Task: estimate the HSE06 result for AgNi2Ga in P4/mmm (on the lattice of PdNi2Ga) (remark: doubtful: it relaxed to a cell whose proportions differ from the given one's by over 8%).
Answer: total magnetic moment per atom 0.12 Bohr magnetons per atom

Q: What does TM give for LaAuZn in No. 187?
A: The formation enthalpy is -0.57 eV atom⁻¹.

Task: estimate the LDA+U result for ZnAl2Se3S in Cm.
Answer: effective mass of electrons 0.38 m_e

Q: What does r²SCAN give for MoCu in No. 38 (using the MoAg cell parameters)?
A: The DOS near E_F (about ±0.2 eV) is 0.692 states/eV per atom.

Task: estimate the BEEF-vdW result for ordered Hf0.5Ti0.5Pd2Al in No. 187.
Answer: theoretical band gap 0.00 eV

Task: estimate the OFR2 result for SnGeSi in No. 44.
Answer: theoretical band gap 0.15 eV

Task: estimate the HSE06 result for Ti2Al in No. 139.
Answer: formation enthalpy -0.31 eV atom⁻¹

Task: estimate the LDA result for Rh2In3 in No. 164 (ε_[0001] = -1.6%, uniaxial).
Answer: DOS near E_F (about ±0.2 eV) 0.636 states/eV per atom, strain energy per atom 3.345 meV atom⁻¹ and applied uniaxial stress (σ > 0 for tension) -3.743 GPa

Task: estimate the PBEsol result for BaZn2SiGe in No. 44.
Answer: polycrystalline longitudinal sound velocity 4.329 km/s, S-wave velocity of the polycrystalline material 2.506 km/s and Debye temperature Θ_D from the average sound velocity 302.6 K

Q: What does evGW0@r2SCAN give for ordered Mg0.5Cd0.5S in No. 160?
A: The theoretical lowest direct bandgap is 3.476 eV.

Task: estimate the r2SCANh result for Ca6Se3O2 in C2/m (+1% biaxial strain in the (001) plane, other dimensions held).
Answer: theoretical lowest direct bandgap 1.154 eV, strain energy per atom 1.916 meV atom⁻¹ and average in-plane normal stress (+ tensile, − compressive) 1.316 GPa

Task: estimate the PBEsol result for Au3GaAlSb5 in No. 160 (using the In3GaAlSb5 cell parameters).
Answer: lowest zone-center optical phonon frequency (negative if imaginary) 15.03 cm-1

Q: What does r²SCAN give for Cd2Mg4S5Se in R3m?
A: The mean atomic volume is 24.1 Å3/atom.

Task: estimate the TPSS result for YPdP in F-43m.
Answer: directional harmonic mean hole mass ⟨1/m_h*⟩⁻¹ 0.143 m_e

Task: estimate the PET-OMAD-S (machine-learned potential) result for ordered Sn0.3Si0.7 in No. 119 (under an applied pressure of 1.5 GPa) (remark: without LO-TO splitting).
Answer: highest Γ-point phonon frequency 477 cm-1

Q: What does PBEsol+D3 give for CdIn2SiO6 in No. 148?
A: The effective mass of electrons is 0.20 m_e.